| crystal | symmetry | case | method | remark | result |
|---|---|---|---|---|---|
| CuPt-ordered GaP0.5As0.5 | - | - | GFN1-xTB (tight binding) | - | V/N 23.2 A^3/atom |
| ScInSb2S6 | - | two-dimensional (2D) nanosheet | DFT-PBE | doubtful | VBM depth below vacuum 5.76 eV |
| orthorhombic Nb2Ti2CN3 | Cmmm, No. 65 | uniaxial [001] strain of -1.5% | TPSS | - | V/N 10.5 A^3/atom |
| orthorhombic GeHfO4 | Cmmm, No. 65 | uniaxial [001] strain of -1.6% | vdW-DF-cx | - | calculated direct band gap 1.517 eV |
| LiHoMn2F8 | I422 | - | PBE+U | - | enthalpy of formation -3.46 eV atom⁻¹ |
| SbAuPdSn | P3m1 | - | DFT-PBEsol | - | calculated density 10.60 g/cm3; ⟨dNN⟩ 2.752 Å; unit cell dimension a 4.216 Å; c lattice constant 5.535 Å; average distance from the Sb site to its 6 nearest neighbors 2.803 Å |
| orthorhombic RuIr3O8 | Cmmm, No. 65 | - | DFT-PBE | - | average DOS within approximately ±0.4 eV of the Fermi level 0.492 states/eV per atom |
| hexagonal W3AlC2 | P6_3/mmc, No. 194 | at the lattice parameters of Ta3AlC2 | DFT (LDA) | - | average DOS within approximately ±0.4 eV of the Fermi level 0.688 states/eV per atom |